Relaxed structures from a DFT study of these cases:
- an N vacancy with added 2 H near the interface of pseudomorphic Al0.25Ga0.75N on GaN(0001)
- an N vacancy near the interface of pseudomorphic Al0.25Ga0.75N on GaN(0001)

They can include metastable forms and reference structures, such as a clean host or a free molecule. Learned potentials proposed many of the starting structures, and made any amorphous part.

A periodic cell (Al20Ga140H2N159, charge +5), relaxed in r2SCAN:
321
Lattice="12.7344 0 0 0 11.0283 0 0 0 25.7721" pbc="T T T"
N -0.001 1.842 0.737
N 3.182 1.837 0.682
N 6.366 1.838 0.722
N 9.55 1.839 0.685
N 1.586 4.591 0.736
N 4.775 4.593 0.725
N 7.958 4.592 0.729
N 11.144 4.592 0.738
N 12.731 7.349 0.689
N 3.182 7.352 0.726
N 6.365 7.352 0.677
N 9.551 7.352 0.73
N 1.593 10.108 0.726
N 4.774 10.107 0.724
N 7.958 10.107 0.721
N 11.139 10.11 0.726
Ga 1.598 0.92 1.341
Ga 4.771 0.919 1.337
Ga 7.959 0.919 1.335
Ga 11.135 0.92 1.341
Ga 3.185 3.668 1.34
Ga 6.365 3.673 1.347
Ga 9.549 3.67 1.346
Ga 1.588 6.436 1.341
Ga 4.781 6.436 1.338
Ga 7.949 6.437 1.336
Ga 11.144 6.434 1.347
Ga 3.185 9.189 1.349
Ga 6.366 9.183 1.339
Ga 9.547 9.191 1.348
Ga 12.733 9.186 1.335
Ga 12.732 3.675 1.364
N 1.594 0.916 3.305
N 4.775 0.916 3.296
N 7.955 0.915 3.295
N 11.14 0.914 3.306
N 3.185 3.671 3.304
N 6.365 3.67 3.302
N 9.552 3.673 3.322
N 12.732 3.674 3.344
N 1.593 6.432 3.305
N 4.779 6.431 3.296
N 7.952 6.433 3.295
N 11.142 6.428 3.322
N -0.001 9.188 3.295
N 3.185 9.188 3.303
N 6.365 9.185 3.297
N 9.547 9.189 3.303
Ga 0.001 1.819 3.91
Ga 3.19 1.831 3.914
Ga 6.365 1.833 3.915
Ga 9.542 1.823 3.908
Ga 1.607 4.598 3.91
Ga 4.78 4.596 3.911
Ga 7.946 4.599 3.906
Ga 11.136 4.594 3.924
Ga 0.006 7.357 3.907
Ga 3.193 7.353 3.912
Ga 6.364 7.353 3.921
Ga 9.536 7.355 3.907
Ga 1.595 10.1 3.911
Ga 4.778 10.107 3.916
Ga 7.952 10.106 3.915
Ga 11.14 10.098 3.912
N 0.002 1.816 5.912
N 3.191 1.83 5.879
N 6.365 1.836 5.883
N 9.539 1.816 5.876
N 1.607 4.597 5.91
N 4.782 4.596 5.878
N 7.944 4.598 5.876
N 6.366 7.349 5.886
N 0.01 7.362 5.876
N 3.193 7.35 5.879
N 9.535 7.355 5.876
N 1.597 10.097 5.879
N 4.777 10.106 5.883
N 7.952 10.103 5.882
N 11.139 10.094 5.881
N 11.145 4.589 5.991
Ga 0.042 3.647 6.399
Ga 9.487 3.636 6.447
Ga 11.14 6.5 6.448
Ga 1.621 0.894 6.481
Ga 4.782 0.909 6.499
Ga 7.94 0.902 6.499
Ga 11.12 0.894 6.48
Ga 3.216 3.66 6.48
Ga 6.359 3.668 6.498
Ga 4.779 6.43 6.5
Ga 7.948 6.432 6.499
Ga 1.603 6.457 6.48
Ga 0.004 9.199 6.497
Ga 3.194 9.185 6.496
Ga 6.362 9.184 6.501
Ga 9.536 9.192 6.497
N 3.22 3.657 8.449
N 1.62 0.889 8.452
N 4.778 0.913 8.469
N 7.95 0.91 8.468
N 11.108 0.886 8.452
N 6.375 3.667 8.473
N 9.518 3.651 8.459
N 4.777 6.425 8.471
N 7.955 6.425 8.47
N 1.599 6.467 8.45
N 11.141 6.467 8.462
N -0.001 9.188 8.471
N 3.194 9.187 8.47
N 6.364 9.183 8.47
N 9.537 9.178 8.471
Ga 11.109 4.609 8.583
N 0.018 3.659 8.69
Ga 12.731 1.685 9.005
Ga 1.72 4.663 9.007
Ga 3.199 1.826 9.083
Ga 6.363 1.829 9.09
Ga 9.53 1.813 9.082
Ga 4.799 4.594 9.088
Ga 7.94 4.602 9.091
Ga 0.011 7.362 9.088
Ga 3.208 7.364 9.089
Ga 6.363 7.353 9.089
Ga 9.521 7.353 9.09
Ga 1.605 10.08 9.086
Ga 4.783 10.109 9.09
Ga 7.944 10.103 9.088
Ga 11.126 10.074 9.083
Ga 0.043 3.645 10.839
N 9.531 1.836 11.05
N 12.725 1.771 11.028
N 1.639 4.621 11.02
N 3.175 1.838 11.058
N 6.357 1.833 11.061
N 4.768 4.594 11.061
N 7.954 4.599 11.061
N 3.178 7.346 11.062
N 6.361 7.349 11.058
N 9.536 7.343 11.06
N 12.729 7.353 11.059
N 1.589 10.1 11.062
N 4.774 10.111 11.06
N 7.943 10.108 11.057
N 11.133 10.096 11.055
N 11.201 4.557 11.444
Ga 11.104 0.902 11.642
Ga 1.605 0.903 11.652
Ga 4.771 0.912 11.69
Ga 7.932 0.905 11.69
Ga 9.464 3.633 11.702
Ga 3.191 3.667 11.669
Ga 6.35 3.667 11.667
Ga 1.588 6.443 11.67
Ga 4.775 6.431 11.684
Ga 7.937 6.436 11.697
Ga 11.13 6.522 11.703
Ga 3.192 9.186 11.665
Ga 6.356 9.185 11.691
Ga 9.525 9.197 11.665
Ga 12.731 9.199 11.684
H 11.487 4.391 12.414
N 11.049 0.93 13.618
N 6.34 3.664 13.623
N 3.187 9.194 13.625
N 9.518 9.213 13.622
N 1.609 0.932 13.653
N 4.721 0.941 13.663
N 7.971 0.949 13.657
N 3.158 3.63 13.656
N 9.504 3.644 13.682
N 4.794 6.443 13.657
N 1.535 6.462 13.65
N 7.909 6.453 13.666
N 11.141 6.5 13.681
N 6.354 9.159 13.66
N 12.722 9.158 13.665
Ga 12.682 1.493 14.268
Al 3.179 1.828 14.278
Ga 6.349 1.833 14.28
Al 9.504 1.839 14.294
Ga 4.803 4.602 14.29
Ga 7.86 4.613 14.307
Ga 3.217 7.386 14.279
Al 6.347 7.365 14.275
Ga 9.468 7.426 14.306
Al 12.718 7.369 14.304
Ga 1.606 10.053 14.274
Ga 4.779 10.117 14.285
Ga 7.925 10.13 14.287
Ga 11.102 10.06 14.284
Ga 1.889 4.786 14.404
Ga 10.723 4.844 14.466
N 12.564 2.08 16.069
N 3.177 1.828 16.173
N 6.373 1.887 16.23
N 9.543 1.857 16.172
N 1.533 4.59 16.237
N 4.777 4.559 16.236
N 7.898 4.591 16.246
N 3.181 7.35 16.224
N 6.35 7.352 16.163
N 9.521 7.426 16.244
N 12.72 7.369 16.181
N 1.647 10.025 16.229
N 4.738 10.089 16.24
N 7.979 10.108 16.235
N 11.117 10.118 16.232
H 0.82 1.973 16.304
N 11.082 4.667 16.274
Ga 4.844 0.91 16.875
Ga 7.952 0.924 16.874
Ga 11.065 0.916 16.896
Ga 3.185 3.655 16.912
Al 6.347 3.678 16.872
Ga 9.476 3.663 16.917
Al 12.645 3.837 16.858
Ga 4.787 6.419 16.873
Ga 1.571 6.485 16.903
Ga 7.928 6.454 16.882
Ga 11.112 6.539 16.922
Al 3.232 9.114 16.863
Ga 6.37 9.178 16.869
Al 9.527 9.22 16.87
Ga 12.72 9.193 16.892
Ga 2.009 0.633 17.058
N 6.356 3.681 18.744
N 12.719 3.692 18.707
N 3.178 9.189 18.736
N 9.55 9.206 18.742
N 4.738 0.942 18.807
N 7.991 0.946 18.809
N 11.118 0.952 18.803
N 3.169 3.64 18.825
N 9.537 3.646 18.828
N 1.549 6.457 18.82
N 4.802 6.452 18.808
N 7.92 6.46 18.814
N 11.164 6.47 18.833
N 6.364 9.157 18.807
N 12.729 9.159 18.819
N 1.643 0.922 18.854
Al 9.541 1.845 19.447
Ga 6.371 1.854 19.449
Ga 12.727 1.865 19.431
Al 6.361 7.359 19.437
Ga 4.772 10.104 19.445
Ga 7.958 10.113 19.443
Al 3.21 1.856 19.479
Ga 1.574 4.599 19.451
Ga 4.781 4.601 19.452
Ga 7.933 4.605 19.454
Ga 11.128 4.606 19.455
Ga 3.188 7.354 19.453
Ga 9.531 7.378 19.456
Al 12.725 7.358 19.457
Ga 1.593 10.06 19.495
Ga 11.13 10.109 19.453
N 3.186 1.843 21.332
N 9.553 1.841 21.313
N 6.362 7.355 21.309
N 12.731 7.357 21.322
N 0.004 1.883 21.362
N 6.366 1.878 21.382
N 1.552 4.579 21.38
N 4.802 4.579 21.384
N 7.921 4.58 21.386
N 11.172 4.579 21.382
N 3.179 7.391 21.384
N 9.546 7.396 21.388
N 1.622 10.088 21.406
N 4.738 10.092 21.379
N 7.989 10.095 21.378
N 11.109 10.098 21.384
Ga 1.597 0.928 22.009
Ga 4.773 0.921 22.01
Ga 7.965 0.925 22.003
Ga 11.136 0.93 22.003
Ga 3.18 3.677 22.012
Al 6.363 3.678 22.004
Ga 9.545 3.671 22.005
Al 12.73 3.68 22.004
Ga 1.58 6.44 22.009
Ga 4.782 6.44 22.004
Ga 7.945 6.442 22.005
Ga 11.143 6.442 22.008
Al 3.188 9.188 22.012
Ga 6.365 9.184 21.999
Al 9.545 9.196 22.003
Ga 12.725 9.182 22.019
N 1.622 0.941 23.947
N 4.739 0.939 23.947
N 7.994 0.941 23.944
N 11.11 0.943 23.944
N 3.179 3.639 23.95
N 9.55 3.638 23.947
N 6.365 3.677 23.883
N 12.731 3.676 23.884
N 1.554 6.452 23.949
N 4.807 6.454 23.944
N 7.923 6.454 23.947
N 11.174 6.452 23.949
N 3.183 9.19 23.887
N 6.365 9.152 23.94
N 9.55 9.192 23.883
N 12.73 9.15 23.954
Ga 6.367 1.844 24.549
Ga 7.96 10.108 24.547
Al 3.183 1.839 24.56
Al 9.55 1.84 24.56
Ga 12.733 1.845 24.558
Ga 1.583 4.593 24.558
Ga 4.778 4.595 24.551
Ga 7.953 4.594 24.551
Ga 11.144 4.593 24.556
Ga 3.182 7.356 24.553
Al 6.365 7.354 24.556
Ga 9.548 7.358 24.552
Al 12.731 7.35 24.565
Ga 1.595 10.107 24.552
Ga 4.772 10.106 24.552
Ga 11.134 10.11 24.552

A periodic cell (Al20Ga140H2N159, charge +5), relaxed in r2SCAN:
321
Lattice="12.7344 0 0 0 11.0283 0 0 0 25.7721" pbc="T T T"
N -0.001 1.843 0.743
N 3.184 1.836 0.675
N 6.365 1.84 0.711
N 9.549 1.838 0.682
N 1.585 4.592 0.738
N 4.778 4.596 0.712
N 7.957 4.595 0.719
N 11.146 4.592 0.743
N 3.186 7.355 0.712
N 6.366 7.354 0.667
N 9.55 7.353 0.72
N 12.732 7.352 0.677
N 1.595 10.11 0.719
N 4.776 10.107 0.711
N 7.957 10.107 0.712
N 11.138 10.11 0.721
Ga 1.603 0.918 1.323
Ga 4.776 0.917 1.318
Ga 7.955 0.917 1.317
Ga 11.133 0.918 1.323
Ga 3.193 3.669 1.314
Ga 6.365 3.673 1.329
Ga 9.542 3.671 1.323
Ga 1.592 6.445 1.315
Ga 4.783 6.438 1.319
Ga 7.948 6.438 1.319
Ga 11.144 6.443 1.324
Ga 0 9.188 1.315
Ga 3.19 9.191 1.329
Ga 6.365 9.183 1.323
Ga 9.543 9.192 1.329
Ga -0.001 3.676 1.353
N 1.601 0.918 3.306
N 4.782 0.918 3.281
N 7.954 0.916 3.281
N 11.139 0.915 3.308
N 3.199 3.674 3.283
N 6.368 3.672 3.288
N 9.544 3.676 3.307
N 1.6 6.449 3.284
N 4.783 6.436 3.283
N 7.952 6.438 3.284
N 11.142 6.443 3.308
N 0.002 9.193 3.28
N 3.193 9.193 3.289
N 6.368 9.189 3.287
N 9.544 9.194 3.29
N 0 3.677 3.381
Ga 0.003 1.801 3.876
Ga 3.207 1.839 3.889
Ga 6.368 1.838 3.902
Ga 9.531 1.828 3.883
Ga 1.641 4.623 3.863
Ga 4.791 4.604 3.896
Ga 7.94 4.607 3.892
Ga 11.11 4.616 3.877
Ga 0.012 7.365 3.888
Ga 3.204 7.362 3.897
Ga 6.366 7.359 3.909
Ga 9.53 7.364 3.892
Ga 1.602 10.092 3.889
Ga 4.784 10.112 3.905
Ga 7.952 10.11 3.904
Ga 11.139 10.089 3.891
N 3.214 1.844 5.855
N 6.372 1.846 5.873
N 9.526 1.825 5.852
N 1.638 4.622 5.872
N 4.79 4.606 5.864
N 7.943 4.608 5.862
N 0.018 7.373 5.856
N 3.204 7.36 5.864
N 6.371 7.357 5.877
N 9.531 7.366 5.863
N 1.606 10.09 5.861
N 4.784 10.115 5.874
N 7.955 10.111 5.875
N 11.14 10.086 5.865
N 0.006 1.815 5.985
N 11.127 4.612 5.985
Ga 0.041 3.7 6.149
Ga 1.685 0.873 6.433
Ga 11.067 0.871 6.435
Ga 9.47 3.637 6.435
Ga 11.142 6.535 6.433
Ga 4.8 0.915 6.496
Ga 7.934 0.906 6.499
Ga 3.232 3.67 6.468
Ga 6.363 3.677 6.495
Ga 4.787 6.438 6.494
Ga 7.949 6.44 6.495
Ga 1.613 6.479 6.467
Ga 0.011 9.205 6.492
Ga 3.209 9.187 6.494
Ga 6.367 9.189 6.498
Ga 9.531 9.195 6.498
N 1.642 0.904 8.437
N 11.11 0.902 8.44
N 3.235 3.665 8.429
N 9.524 3.655 8.44
N 1.607 6.487 8.43
N 11.151 6.487 8.438
N 4.787 0.923 8.462
N 7.964 0.92 8.466
Ga 0.011 1.792 8.502
N 6.386 3.675 8.465
Ga 11.109 4.628 8.501
N 4.783 6.436 8.463
N 7.966 6.434 8.463
N 0.005 9.203 8.462
N 3.195 9.206 8.464
N 6.372 9.193 8.465
N 9.552 9.195 8.47
N 0.018 3.687 8.737
Ga 1.764 4.695 8.999
Ga 3.218 1.843 9.091
Ga 6.374 1.838 9.095
Ga 9.535 1.829 9.099
Ga 4.815 4.606 9.091
Ga 7.95 4.612 9.095
Ga 0.019 7.373 9.09
Ga 3.217 7.382 9.091
Ga 6.371 7.361 9.092
Ga 9.53 7.364 9.093
Ga 1.603 10.095 9.093
Ga 4.792 10.118 9.095
Ga 7.952 10.111 9.095
Ga 11.144 10.09 9.096
Ga 0.024 3.69 10.715
N 1.647 4.629 10.989
N 3.185 1.84 11.052
N 6.368 1.836 11.057
N 9.547 1.835 11.059
N 4.774 4.595 11.054
N 7.966 4.597 11.058
N 6.368 7.35 11.053
N 9.546 7.346 11.056
N 0 7.357 11.053
N 3.182 7.351 11.054
N 1.587 10.109 11.056
N 4.779 10.114 11.058
N 7.952 10.11 11.058
N 11.147 10.11 11.061
N 0.003 1.909 11.427
N 11.206 4.563 11.428
Ga 1.668 0.874 11.712
Ga 4.787 0.915 11.703
Ga 7.936 0.906 11.708
Ga 11.072 0.876 11.722
Ga 9.477 3.637 11.721
Ga 3.19 3.673 11.675
Ga 6.357 3.669 11.678
Ga 1.594 6.441 11.677
Ga 4.779 6.434 11.691
Ga 7.944 6.436 11.704
Ga 11.135 6.52 11.713
Ga 0.005 9.196 11.709
Ga 3.2 9.185 11.677
Ga 6.362 9.185 11.701
Ga 9.53 9.194 11.679
H 0.019 2.276 12.383
H 11.532 4.391 12.383
N 3.165 3.625 13.645
N 6.35 3.656 13.625
N 1.543 6.448 13.647
N 3.19 9.186 13.624
N 9.524 9.194 13.626
N 1.631 0.906 13.683
N 4.73 0.938 13.661
N 7.985 0.94 13.665
N 11.084 0.913 13.69
N 9.519 3.626 13.688
N 4.798 6.44 13.656
N 7.914 6.442 13.665
N 11.15 6.475 13.685
N 12.726 9.141 13.67
N 6.358 9.153 13.659
Al 3.19 1.824 14.309
Ga 6.356 1.824 14.303
Al 9.521 1.821 14.33
Ga 4.811 4.597 14.297
Ga 7.875 4.6 14.317
Ga 3.222 7.383 14.298
Al 6.353 7.359 14.282
Ga 9.479 7.402 14.318
Al 12.726 7.351 14.314
Ga 1.616 10.033 14.318
Ga 11.103 10.034 14.321
Ga 4.781 10.113 14.298
Ga 7.931 10.117 14.302
Ga 1.896 4.771 14.415
Ga 12.728 1.402 14.48
Ga 10.759 4.807 14.48
N 3.176 1.833 16.18
N 9.537 1.83 16.197
N 6.357 1.869 16.243
N 1.548 4.572 16.241
N 4.79 4.569 16.236
N 6.355 7.344 16.164
N 3.17 7.379 16.236
N 12.726 7.351 16.184
N 4.734 10.085 16.239
N 7.979 10.086 16.243
N 12.723 1.856 16.276
N 7.915 4.572 16.251
N 11.151 4.578 16.276
N 9.538 7.383 16.251
N 1.613 10.085 16.252
N 11.101 10.084 16.254
Ga 1.635 0.901 16.919
Ga 4.772 0.908 16.878
Ga 7.938 0.907 16.886
Ga 11.082 0.899 16.925
Ga 3.202 3.641 16.904
Ga 9.499 3.636 16.924
Al 6.351 3.665 16.874
Al 12.723 3.671 16.867
Ga 4.777 6.433 16.875
Ga 7.93 6.436 16.886
Ga 1.573 6.467 16.905
Ga 11.142 6.479 16.921
Al 3.185 9.184 16.873
Ga 6.356 9.174 16.871
Al 9.528 9.188 16.881
Ga 12.726 9.185 16.896
N 6.356 3.672 18.746
N 12.725 3.671 18.731
N 3.174 9.184 18.745
N 1.618 0.933 18.832
N 4.733 0.933 18.814
N 7.982 0.933 18.819
N 11.1 0.932 18.837
N 3.172 3.634 18.822
N 9.54 3.633 18.836
N 1.549 6.446 18.823
N 4.798 6.447 18.809
N 7.917 6.447 18.817
N 11.167 6.45 18.834
N 6.358 9.148 18.809
N 12.726 9.148 18.825
N 9.543 9.186 18.752
Al 3.183 1.832 19.447
Ga 6.357 1.841 19.441
Ga 1.575 4.585 19.447
Ga 4.776 4.591 19.443
Ga 7.935 4.592 19.449
Ga 3.182 7.356 19.444
Al 6.357 7.351 19.432
Ga 4.763 10.1 19.436
Ga 7.952 10.1 19.441
Al 9.534 1.83 19.454
Ga 12.727 1.843 19.45
Ga 11.141 4.586 19.45
Ga 9.534 7.359 19.451
Al 12.728 7.351 19.452
Ga 1.593 10.094 19.451
Ga 11.126 10.094 19.456
N 3.177 1.836 21.318
N 9.545 1.835 21.324
N 6.361 7.349 21.307
N 12.729 7.349 21.323
N 6.361 1.873 21.381
N 12.728 1.876 21.386
N 1.55 4.572 21.384
N 4.8 4.573 21.381
N 7.92 4.573 21.386
N 11.171 4.572 21.386
N 3.176 7.386 21.381
N 9.545 7.386 21.387
N 1.618 10.088 21.388
N 4.736 10.087 21.377
N 7.986 10.087 21.381
N 11.105 10.088 21.392
Ga 1.593 0.921 21.998
Ga 4.764 0.918 21.991
Ga 7.957 0.918 21.995
Ga 11.13 0.921 22.001
Ga 3.178 3.666 21.996
Al 6.36 3.672 21.992
Ga 9.544 3.666 21.999
Al 12.728 3.673 22.003
Ga 1.581 6.433 21.998
Ga 4.778 6.435 21.99
Ga 7.943 6.435 21.994
Ga 11.143 6.433 21.999
Al 3.179 9.188 21.992
Ga 6.36 9.179 21.987
Al 9.543 9.188 21.996
Ga 12.729 9.18 22
N 1.62 0.939 23.947
N 4.736 0.937 23.938
N 7.991 0.938 23.942
N 3.177 3.636 23.945
N 9.549 3.636 23.949
N 6.364 3.675 23.876
N 12.73 3.674 23.89
N 1.554 6.448 23.947
N 11.173 6.448 23.948
N 4.807 6.452 23.936
N 7.921 6.452 23.941
N 6.363 9.149 23.934
N 12.731 9.148 23.947
N 3.18 9.189 23.876
N 9.547 9.188 23.881
N 11.107 0.939 23.95
Al 3.182 1.836 24.546
Ga 6.363 1.841 24.531
Al 9.546 1.837 24.55
Ga 12.732 1.842 24.547
Ga 1.584 4.59 24.545
Ga 4.777 4.594 24.531
Ga 7.95 4.593 24.535
Ga 11.143 4.591 24.547
Al 12.731 7.35 24.547
Ga 3.183 7.356 24.532
Al 6.363 7.353 24.541
Ga 9.546 7.355 24.536
Ga 1.595 10.105 24.536
Ga 4.77 10.105 24.531
Ga 7.956 10.105 24.532
Ga 11.134 10.105 24.537

A periodic cell (Al20Ga140H2N159, charge +3), relaxed in HSE06:
321
Lattice="12.7344 0 0 0 11.0283 0 0 0 25.7721" pbc="T T T"
N 0 1.842 0.726
N 3.183 1.841 0.68
N 6.366 1.842 0.722
N 9.55 1.839 0.674
N 1.59 4.594 0.726
N 4.775 4.595 0.724
N 7.956 4.595 0.72
N 11.145 4.595 0.723
N 0 7.352 0.678
N 3.183 7.354 0.723
N 6.366 7.353 0.674
N 9.55 7.356 0.717
N 1.592 10.111 0.721
N 4.774 10.111 0.719
N 7.961 10.109 0.716
N 11.139 10.11 0.718
Ga 1.596 0.923 1.337
Ga 4.77 0.923 1.334
Ga 7.964 0.922 1.33
Ga 11.136 0.922 1.333
Ga 3.183 3.672 1.339
Ga 6.366 3.678 1.347
Ga 9.55 3.671 1.332
Ga 1.586 6.436 1.337
Ga 4.781 6.437 1.334
Ga 7.954 6.438 1.33
Ga 11.145 6.438 1.333
Ga 3.184 9.192 1.341
Ga 6.368 9.187 1.33
Ga 9.549 9.191 1.345
Ga 12.732 9.187 1.331
Ga -0.001 3.678 1.351
N 1.595 0.922 3.304
N 4.772 0.922 3.3
N 7.962 0.92 3.291
N 11.139 0.92 3.295
N 0.001 3.679 3.315
N 3.183 3.676 3.31
N 6.366 3.679 3.308
N 9.551 3.674 3.295
N 1.589 6.433 3.304
N 4.779 6.434 3.3
N 7.959 6.437 3.291
N 11.141 6.436 3.295
N 3.184 9.192 3.297
N 6.369 9.19 3.29
N 9.55 9.192 3.302
N 12.732 9.19 3.292
Ga 3.185 1.839 3.924
Ga 6.372 1.836 3.908
Ga 9.549 1.839 3.917
Ga 12.73 1.836 3.911
Ga 1.593 4.597 3.925
Ga 4.776 4.598 3.92
Ga 7.963 4.601 3.909
Ga 11.137 4.6 3.914
Ga 3.186 7.357 3.907
Ga 6.373 7.356 3.914
Ga 9.549 7.355 3.916
Ga 12.729 7.356 3.913
Ga 1.59 10.105 3.909
Ga 4.778 10.107 3.91
Ga 7.959 10.111 3.915
Ga 11.141 10.11 3.915
N 3.186 1.84 5.91
N 6.375 1.836 5.872
N 9.549 1.84 5.884
N 12.727 1.835 5.885
N 1.595 4.595 5.921
N 4.776 4.597 5.907
N 7.964 4.602 5.875
N 11.138 4.6 5.888
N 3.186 7.361 5.872
N 6.375 7.357 5.877
N 9.549 7.355 5.884
N 12.727 7.358 5.878
N 1.591 10.102 5.876
N 4.779 10.104 5.875
N 7.961 10.111 5.882
N 11.14 10.109 5.883
Ga 1.581 0.904 6.472
Ga 4.797 0.907 6.479
Ga 7.962 0.916 6.502
Ga 11.131 0.913 6.495
Ga 3.193 3.674 6.499
Ga 6.387 3.669 6.479
Ga 9.544 3.675 6.493
Ga 12.716 3.669 6.48
Ga 7.961 6.436 6.502
Ga 11.138 6.442 6.495
Ga 1.591 6.462 6.473
Ga 4.781 6.456 6.479
Ga 3.187 9.196 6.498
Ga 6.373 9.192 6.5
Ga 9.548 9.191 6.503
Ga 12.729 9.194 6.499
N 1.573 0.892 8.444
N 4.805 0.898 8.446
N 6.4 3.665 8.448
N 1.589 6.478 8.445
N 4.784 6.471 8.446
N 7.962 0.92 8.471
N 11.132 0.914 8.47
N 9.544 3.672 8.469
N 12.708 3.667 8.485
N 7.96 6.432 8.473
N 11.139 6.442 8.471
N 3.187 9.198 8.473
N 6.377 9.194 8.468
N 9.548 9.192 8.476
N 12.726 9.195 8.471
N 3.194 3.675 8.59
Ga 3.191 1.726 8.999
Ga 12.726 1.8 9.046
Ga 1.538 4.66 8.955
Ga 4.878 4.657 9.001
Ga 6.377 1.833 9.093
Ga 9.544 1.836 9.093
Ga 7.97 4.601 9.097
Ga 11.101 4.616 9.053
Ga 3.192 7.366 9.091
Ga 6.383 7.37 9.096
Ga 9.543 7.36 9.096
Ga 12.722 7.37 9.092
Ga 1.585 10.088 9.095
Ga 4.791 10.096 9.098
Ga 7.96 10.114 9.098
Ga 11.135 10.105 9.097
Ga 3.209 3.667 10.899
N 3.185 1.794 11
N 1.58 4.627 11.008
N 4.817 4.625 11.002
N 0.005 1.823 11.065
N 6.364 1.84 11.06
N 9.552 1.842 11.062
N 7.962 4.597 11.068
N 11.131 4.606 11.073
N 3.183 7.347 11.06
N 0.002 7.354 11.061
N 6.366 7.354 11.06
N 9.55 7.351 11.067
N 1.589 10.113 11.066
N 4.779 10.113 11.064
N 7.955 10.115 11.065
N 11.146 10.114 11.068
Ga 12.731 3.674 11.338
Ga 1.605 0.912 11.69
Ga 4.787 0.916 11.702
Ga 7.956 0.918 11.701
Ga 11.124 0.913 11.69
Ga 6.371 3.67 11.685
Ga 9.536 3.667 11.692
Ga 4.779 6.446 11.699
Ga 7.953 6.439 11.699
Ga 1.594 6.459 11.693
Ga 11.141 6.458 11.691
Ga 3.19 9.193 11.683
Ga 6.37 9.191 11.702
Ga 9.544 9.196 11.682
Ga 12.732 9.195 11.699
H 3.159 3.699 12.883
N 6.354 3.674 13.636
N 3.184 9.184 13.636
N 9.546 9.201 13.635
N 1.629 0.943 13.659
N 4.735 0.94 13.664
N 7.99 0.947 13.664
N 11.12 0.955 13.66
N 9.56 3.641 13.661
N 1.546 6.439 13.659
N 4.801 6.444 13.662
N 7.926 6.45 13.665
N 11.174 6.455 13.66
N 6.367 9.159 13.664
N 12.732 9.157 13.665
H 0.129 3.739 13.765
N 3.16 3.642 13.887
Al 3.193 1.781 14.344
Ga 6.364 1.836 14.3
Al 9.541 1.837 14.291
Ga 7.924 4.603 14.297
Ga 3.199 7.362 14.302
Al 6.366 7.363 14.278
Ga 9.518 7.385 14.297
Al 12.729 7.365 14.29
Ga 1.603 10.07 14.299
Ga 4.78 10.104 14.295
Ga 7.951 10.118 14.294
Ga 11.128 10.084 14.298
Ga 0.008 1.623 14.379
Ga 4.834 4.63 14.353
Ga 1.629 4.688 14.404
Ga 10.94 4.72 14.38
N 3.181 1.829 16.206
N 9.55 1.84 16.171
N 0 1.878 16.248
N 6.363 1.875 16.245
N 7.927 4.576 16.241
N 11.171 4.579 16.246
N 3.177 7.384 16.244
N 6.363 7.351 16.166
N 9.55 7.388 16.24
N 12.733 7.355 16.171
N 1.619 10.096 16.242
N 4.743 10.091 16.242
N 7.987 10.094 16.24
N 11.111 10.098 16.241
N 1.543 4.582 16.284
N 4.807 4.582 16.276
Ga 1.614 0.91 16.903
Ga 4.779 0.913 16.884
Ga 7.958 0.919 16.868
Ga 11.109 0.917 16.886
Ga 3.195 3.659 16.898
Al 6.369 3.672 16.877
Ga 9.527 3.654 16.887
Al 12.724 3.676 16.884
Ga 4.785 6.449 16.884
Ga 7.945 6.441 16.868
Ga 1.579 6.466 16.898
Ga 11.149 6.466 16.887
Al 3.186 9.192 16.863
Ga 6.366 9.181 16.864
Al 9.543 9.194 16.861
Ga 12.731 9.189 16.873
N 12.726 3.674 18.749
N 3.18 9.191 18.743
N 9.55 9.191 18.74
N 1.618 0.938 18.827
N 4.743 0.937 18.82
N 7.99 0.939 18.81
N 11.108 0.939 18.816
N 3.179 3.64 18.826
N 9.549 3.64 18.816
N 6.367 3.676 18.752
N 1.556 6.455 18.825
N 4.804 6.456 18.82
N 7.924 6.452 18.809
N 11.173 6.452 18.816
N 6.365 9.154 18.808
N 12.732 9.154 18.811
Al 3.185 1.837 19.44
Ga 6.367 1.846 19.438
Al 9.545 1.837 19.434
Ga 12.729 1.846 19.446
Ga 1.58 4.592 19.443
Ga 4.784 4.595 19.44
Ga 7.947 4.595 19.438
Ga 11.144 4.593 19.442
Ga 3.184 7.365 19.442
Al 6.366 7.356 19.43
Ga 9.544 7.364 19.433
Al 12.731 7.356 19.439
Ga 1.597 10.1 19.441
Ga 4.768 10.103 19.435
Ga 7.963 10.106 19.429
Ga 11.131 10.102 19.436
N 3.182 1.839 21.315
N 9.549 1.84 21.311
N 6.366 7.353 21.309
N 12.732 7.354 21.314
N 6.366 1.876 21.381
N 12.732 1.877 21.384
N 1.556 4.577 21.383
N 4.805 4.578 21.382
N 7.925 4.578 21.38
N 11.173 4.578 21.381
N 3.181 7.391 21.383
N 9.549 7.39 21.377
N 1.622 10.091 21.382
N 4.741 10.091 21.379
N 7.99 10.092 21.375
N 11.109 10.092 21.378
Ga 1.598 0.924 21.995
Ga 4.767 0.923 21.992
Ga 7.965 0.923 21.991
Ga 11.131 0.924 21.993
Ga 3.182 3.668 21.994
Al 6.365 3.677 21.992
Ga 9.548 3.668 21.993
Al 12.732 3.678 21.996
Ga 1.582 6.439 21.994
Ga 4.783 6.439 21.992
Ga 7.949 6.44 21.991
Ga 11.147 6.44 21.993
Al 3.183 9.191 21.994
Ga 6.366 9.182 21.989
Al 9.548 9.192 21.988
Ga 12.732 9.183 21.994
N 1.624 0.941 23.943
N 4.739 0.94 23.941
N 7.992 0.94 23.939
N 11.108 0.94 23.941
N 3.182 3.638 23.943
N 9.55 3.638 23.94
N 6.365 3.677 23.879
N 12.733 3.677 23.882
N 1.556 6.453 23.942
N 4.808 6.454 23.941
N 7.923 6.454 23.939
N 11.175 6.454 23.94
N 3.182 9.191 23.88
N 6.366 9.152 23.937
N 9.549 9.191 23.874
N 12.733 9.152 23.941
Ga 6.366 1.844 24.541
Al 9.549 1.839 24.549
Ga 12.733 1.845 24.544
Ga 1.586 4.593 24.545
Ga 4.778 4.594 24.542
Ga 7.953 4.594 24.54
Ga 11.146 4.594 24.543
Ga 3.183 7.358 24.542
Al 6.366 7.354 24.549
Ga 9.549 7.359 24.539
Ga 1.595 10.108 24.542
Ga 4.771 10.108 24.54
Ga 7.962 10.107 24.538
Ga 11.136 10.107 24.54
Al 3.183 1.84 24.552
Al -0.001 7.353 24.551
